DFT (PBEsol) predicts that a neutral zirconium-site vacancy in B1 ZrC (54-atom cell, Zr-rich) has an energy of formation of 9.66 eV.
PBE+D3(BJ) predicts that NbWMo2S8 (P-6m2) has a compression modulus of 62 GPa.
DFT-LDA gives a neutral Sb vacancy (next to 2 Cd, 6 Na and 1 Sr) in Na2SrCdSb2 (Pmc21) (24-atom cell) a calculated HOMO-LUMO energy gap ΔE_HL of 0.000 eV.
r2SCAN meta-GGA predicts that a neutral Lu-on-Rh antisite in LaLuRh6B4 (P6/mmm) (36-atom cell, from the pure elements) has an energy of formation of 1.55 eV.
optB88-vdW gives BiInSe3 (C2/m) a calculated minimum direct energy gap of 0.443 eV.
HSE06@PBE gives a neutral S vacancy in Na2ZnS2 (Ibam) (30-atom cell) a calculated largest energy gap near the Fermi level of 2.287 eV and a calculated HOMO-LUMO energy gap ΔE_HL of 2.287 eV.
WC predicts that the (100) surface of PtNiSi2 (Pmn21) (8.8 Å film) has a N(E) within ~0.2 eV of E_F of 0.449 states/eV per atom.
DFT-LDA predicts that SnGeBi2Sb2Te8 (C2/m) (remark: doubtful: it includes the strain energy of another functional's geometry) has an enthalpy of mixing ΔH_mix from the C2/m end members SnBiSbTe4 and GeBiSbTe4 of 1.097 meV/atom.
optB86b-vdW predicts that nickel replacing copper in WCuAl4 (Cmme) (1 in 6) has a N(E) within ~0.4 eV of E_F of 0.429 states/eV per atom.
revPBE gives the GaAlN2(11-20) surface (P3m1) (9.4 Å film) an ionization potential of 5.61 eV.
PET-MAD-S 1.6+D3(BJ) (machine-learned potential) gives a 2D slab of CdCl2-type MgCl2 (2 layers) an energy of cleavage of 0.22 J/m².
DFT-LDA gives SiGe7 (P-43m) a mixing enthalpy (reference states: Ge and Si, both in space group Fd-3m) of 6.713 meV/atom.